{"formula": "IrCu2Zn8", "sg": "#71", "xc": "DFT (r2SCAN)", "5d-projected electron count per Ir site in the occupied bands": 8.6, "mean energy of the filled iridium 5d states measured from the Fermi level [eV]": -2.81, "3d-projected electron count per Cu site in the occupied bands": 9.8, "mean energy of the filled copper 3d states measured from the Fermi level [eV]": -3.61, "3d-projected electron count per Zn site in the occupied bands": 10, "mean energy of the filled zinc 3d states measured from the Fermi level [eV]": -7.77}
{"formula": "Mo2O5", "sg": "Pmmn", "xc": "r2SCAN+U+rVV10", "4d-projected electron count per Mo site in the occupied bands": 3.5, "VBM-referenced center of mass of the occupied Mo 4d partial DOS [eV]": -4.86, "2p-projected electron count per O site in the occupied bands": 4.8, "VBM-referenced center of mass of the occupied O 2p partial DOS [eV]": -4.35}
{"formula": "Fe2NiAl", "sg": "#216", "xc": "DFT (r2SCAN)", "electronic density of states at the Fermi level N(EF) [per eV per atom]": 0.31}
{"formula": "La5YP6", "sg": "#12", "xc": "r2SCAN+rVV10", "L* value": 63, "CIE a*": 3, "b* coordinate in CIELAB colour space": 1, "chroma in the CIE L*a*b* colour space": 3}
{"formula": "CaScBi", "sg": "#129", "xc": "r2SCAN+rVV10", "EFG tensor eigenvalue Vzz for Ca [×10²¹ V/m²]": -1.44, "asymmetry parameter of the electric field gradient at Ca": 0.00, "Ca NQCC (absolute value) [MHz]": 1.42, "highest pure quadrupole resonance frequency of calcium [MHz]": 0.305, "EFG tensor eigenvalue Vzz for Sc [×10²¹ V/m²]": -1.75, "asymmetry parameter of the electric field gradient at Sc": 0.42}
{"formula": "Sc2Rh2Ga", "sg": "Immm", "xc": "DFT (r2SCAN)", "worst-axis resistivity scaling figure of merit ρ0 × λ [×10⁻¹⁶ Ω m²]": 24.7}
{"formula": "KRuInH6", "sg": "#149", "xc": "DFT (r2SCAN)", "DOS effective mass md* of the conduction band [m_e]": 1.3, "CB effective density of states at 300 K [cm^-3]": 3.6e+19, "CB1–CB2 separation [eV]": 1.61, "hole mass [m_e]": 10, "hole DOS effective mass [m_e]": 14, "VB effective density of states at 300 K [cm^-3]": 1.3e+21}
{"formula": "cubic ZrO2", "sg": "Fm-3m", "xc": "DFT (r2SCAN)", "average Zr Bader charge [e]": 2.72, "average O Bader charge [e]": -1.36}